DFT results

When lead diiodide (PbI₂) (P4/nmm) is calculated with r²SCAN+rVV10, the crystal density is 6.65 g/cm³, the ΔE vs. competing phases is 145 meV per atom and the cohesive energy is 2.59 eV per atom. When PbI2 (P-3m1) is measured, the cohesive energy is 139.7 kcal/mol. When PbI2 (hexagonal (brucite type), P-3m1) is measured, the density is 6.16 g/cm³.